Computed values

compound; symmetry; method; remark; result
monoclinic HfTl2SeS2; P21/m; HSE06; -; calculated least direct gap 1.44 eV
Cd2SnSiP4; I-4; HSE06; -; "calculated least direct gap 2.03 eV; calculated band gap with spin-orbit coupling 2.02 eV"
tetragonal Au2CaO4; I41/a; HSE06; -; "calculated least direct gap 3.45 eV; calculated band gap with spin-orbit coupling 3.28 eV; density 9.07 g/cm³; energy above competing phases -156 meV/atom"
trigonal Ca4Sb2O9; P-3c1; r2SCAN; -; calculated least direct gap 3.86 eV
orthorhombic MgP2; Pna21; HSE06; -; calculated least direct gap 2.30 eV
hexagonal ErCsO2; P63/mmc; HSE06; 4f levels left out; "calculated least direct gap 4.47 eV; calculated band gap with spin-orbit coupling 4.15 eV"
orthorhombic ScBi3S6; Pnnm; HSE06; -; "calculated least direct gap 2.38 eV; density 5.66 g/cm³; energy above competing phases 16 meV/atom"
Hg4CdSe5; I-4m2; HSE06; -; calculated least direct gap 0.09 eV